According to harmonic transition-state theory on r2SCAN+rVV10//rev-vdW-DF2, the reaction CH3C(O)2CHC(CH2)O* + O* → CH3C(O)2CC(CH2)O* + OH* on Rh(211) (remark: the same calculation in rev-vdW-DF2 missed its lab check on barriers; the slab's lower magnetic state isn't used) has a log10 k_fwd (s⁻¹ per site, unit coverages) at 200 °C of -3.7, a log10 k_fwd (s⁻¹ per site, unit coverages) at 300 °C of -0.8, a log10 k_fwd (s⁻¹ per site, unit coverages) at 400 °C of 1.3 and a log10 of the reverse reaction rate per site in s⁻¹ at unit coverages and 300 °C of -2.3.

According to harmonic transition-state theory on optB88-vdW//rev-vdW-DF2, the reaction CuCl* + Si* → Cu* + SiCl* on Cu(111) (remark: the same calculation in rev-vdW-DF2 missed its lab check on barriers; the saddle is only one stage's, and another may be higher; a lower minimum lies just before the saddle; DFT didn't follow the whole path) has a log10 k_fwd (s⁻¹ per site, unit coverages) at 200 °C of 13.0, a log10 k_fwd (s⁻¹ per site, unit coverages) at 300 °C of 13.1 and a log10 k_fwd (s⁻¹ per site, unit coverages) at 400 °C of 13.1.

According to harmonic transition-state theory on RPBE//rev-vdW-DF2, the formation of HCl* and OH* from H2O* and Cl* on Si-terminated MoSi2(10-11) (hexagonal phase) has a log10 k_fwd (s⁻¹ per site, unit coverages) at 200 °C of 8.1, a log10 k_fwd (s⁻¹ per site, unit coverages) at 300 °C of 8.8, a log10 k_fwd (s⁻¹ per site, unit coverages) at 400 °C of 9.3 and a log10 of the reverse reaction rate per site in s⁻¹ at unit coverages and 300 °C of 8.6.

At the harmonic transition-state theory on optB88-vdW//rev-vdW-DF2 level, the reaction step from Zn(C2H5)2F* and WF5* to W(C2H5)F5* and Zn(C2H5)F* on the W(110) facet (remark: the same calculation in rev-vdW-DF2 missed its lab check on barriers; an adsorbate has partly split; a reactant or product has no intact minimum; further bonds break past the saddle) shows a log10 k_fwd (s⁻¹ per site, unit coverages) at 200 °C of 2.0, a log10 k_fwd (s⁻¹ per site, unit coverages) at 300 °C of 3.9 and a log10 k_fwd (s⁻¹ per site, unit coverages) at 400 °C of 5.2.

At the harmonic transition-state theory on r2SCAN+rVV10//rev-vdW-DF2 level, the reaction COOH* → CO2* + H* on Si-terminated MnP-type RhSi(011) (axes b < a < c) (remark: the same calculation in rev-vdW-DF2 missed its lab check on barriers) shows a log10 of the forward rate constant in s⁻¹ at 200 °C of 5.9, a log10 of the forward rate constant in s⁻¹ at 300 °C of 7.2, a log10 of the forward rate constant in s⁻¹ at 400 °C of 8.0 and a log10 of the reverse reaction rate per site in s⁻¹ at unit coverages and 300 °C of 4.2.

At the harmonic transition-state theory on optB88-vdW//rev-vdW-DF2 level, H atom transfer from adsorbed AlHCl to the Al-terminated Al3Ta(110) surface, leaving AlCl* (remark: the same calculation in rev-vdW-DF2 missed its lab check on barriers) shows a log10 of the forward rate constant in s⁻¹ at 200 °C of 6.7, a log10 of the forward rate constant in s⁻¹ at 300 °C of 7.9 and a log10 of the forward rate constant in s⁻¹ at 400 °C of 8.8.

At the harmonic transition-state theory on r2SCAN+rVV10//rev-vdW-DF2 level, I atom transfer from adsorbed Al(CH3)2ClI to the Al-terminated Al3Ti(110) surface, leaving Al(CH3)2Cl* (remark: the same calculation in rev-vdW-DF2 missed its lab check on barriers) shows a log10 of the forward rate constant in s⁻¹ at 200 °C of 7.3, a log10 of the forward rate constant in s⁻¹ at 300 °C of 8.3 and a log10 of the forward rate constant in s⁻¹ at 400 °C of 9.0.

At the harmonic transition-state theory on r2SCAN+rVV10//rev-vdW-DF2 level, the surface step NH2* + O* ⟶ NH* + OH* on C54-type TiSi2(111) terminated by Si (remark: the same calculation in rev-vdW-DF2 missed its lab check on barriers; the surface itself rearranges) shows a log10 k_fwd (s⁻¹ per site, unit coverages) at 200 °C of 3.5, a log10 k_fwd (s⁻¹ per site, unit coverages) at 300 °C of 5.1, a log10 k_fwd (s⁻¹ per site, unit coverages) at 400 °C of 6.2 and a log10 of the reverse reaction rate per site in s⁻¹ at unit coverages and 300 °C of 10.2.